First-principles data

Within DFT-HSE06, the (001) facet of AlCo₂Cu₂ in I4/mmm (21.3 Å thick layer) (remark: doubtful: it includes the strain energy of another functional's geometry) is found to have a γ_surf of -0.05 J m-2.

Within DFT (LDA), the (10-10) facet of PdSi₂Y₃Zn₃ in P-62m (5.9 Å thick layer) (remark: doubtful: it includes the strain energy of another functional's geometry) is found to have a γ_surf of 1.68 J m-2.

Within DFT-HSE06, the (10-10) facet of AuInSc in P6₃/mmc (8.3 Å thick layer) (remark: doubtful: it includes the strain energy of another functional's geometry) is found to have a γ_surf of 1.30 J m-2.

The (10-10) facet of Al₃CuTi₂ in P6₃/mmc (13.3 Å thick layer) was studied in DFT-HSE06 (remark: doubtful: it includes the strain energy of another functional's geometry), where its γ_surf equals 1.78 J m-2.

Within optB88-vdW, the (010) facet of IrZnZr₂ in P2₁/m (6.5 Å thick layer) (remark: doubtful: it includes the strain energy of another functional's geometry) is found to have a γ_surf of 2.11 J m-2.

Within EAM (force field), the (110) surface of MgPdAu6 in Fmmm (7.0 Å film) is found to have a γ_surf of 0.90 J m-2.

Within PET-MAD-S 1.6 (machine-learned potential), the (001) surface of Ca5Au2 in C2/c (7.6 Å film) is found to have a γ_surf of 0.72 J m-2.

The (11-20) facet of InSbTe₂ in R3m (8.6 Å thick layer) was studied in DFT-r2SCAN, where its γ_surf equals 0.20 J m-2.

The (100) facet of AsGaMg in C2 (14.8 Å thick layer) was studied in DFT-HSE06, where its γ_surf equals 0.49 J m-2.

The (001) facet of Ru₆Ta₅Zr in P2/m (20.4 Å thick layer) was studied in DFT-r2SCAN, where its γ_surf equals 2.32 J m-2.

The (111) facet of fcc Co (18.0 Å thick layer) was studied in MEAM (force field), where its γ_surf equals 2.09 J m-2. Experimentally, Co (Fm-3m) has a mean surface energy of 2.282 J/m² (high temperature, near melting point).

The (110) facet of AuNb in P4/mmm (6.0 Å thick layer) was studied in mBEEF (remark: doubtful: it includes the strain energy of another functional's geometry), where its γ_surf equals 1.84 J m-2.

The (001) facet of MgRu₅Y₆ in Immm (21.6 Å thick layer) was studied in DFT-PBEsol, where its γ_surf equals 1.67 J m-2.

Within DFT-PBEsol, the (10-10) surface of InTeS2 in R-3m (10.9 Å film) is found to have a γ_surf of 0.31 J m-2.

The (001) surface of Co4Pt3 in I4/mmm (12.5 Å film) was studied in PET-OMat-S (machine-learned potential), where its γ_surf equals 1.83 J m-2.

The (100) facet of NbScSi in P4/nmm (3.8 Å thick layer) was studied in DFT-PBEsol, where its γ_surf equals 2.00 J m-2.

Within r²SCAN+SOC, the (100) facet of InLa₄Te₃ in I4/mmm (9.6 Å thick layer) (remark: doubtful: it includes the strain energy of another functional's geometry) is found to have a γ_surf of 0.53 J m-2.

Within DFT-r2SCAN, the (010) surface of Ge5S2Se2Te in Cm (7.8 Å film) (remark: doubtful: it includes the strain energy of another functional's geometry) is found to have a γ_surf of 0.14 J m-2.

The (110) facet of Mg₄Sr in I4/m (20.3 Å thick layer) was studied in BLYP (remark: doubtful: it includes the strain energy of another functional's geometry), where its γ_surf equals 0.34 J m-2.

The (100) facet of Ba₂Bi₂Sn in P4/mbm (21.0 Å thick layer) was studied in DFT (LDA) (remark: doubtful: it includes the strain energy of another functional's geometry), where its γ_surf equals 0.53 J m-2.

Within SevenNet-0 (machine-learned potential), the (100) surface of La2Fe2O3S2 in I4/mmm (5.9 Å film) is found to have a γ_surf of 0.87 J m-2.

Within PET-MAD-S 1.6 (machine-learned potential), the (11-20) surface of FrYO2 in P63/mmc (8.9 Å film) is found to have a γ_surf of 0.52 J m-2.

Within DFT-PBEsol, the (11-20) facet of AgAl₄Co₂ in R3m (4.2 Å thick layer) is found to have a γ_surf of 1.55 J m-2.

Within DFT (LDA), the (010) facet of BrHK₂O in P2₁/m (4.2 Å thick layer) (remark: doubtful: it includes the strain energy of another functional's geometry) is found to have a γ_surf of 0.30 J m-2.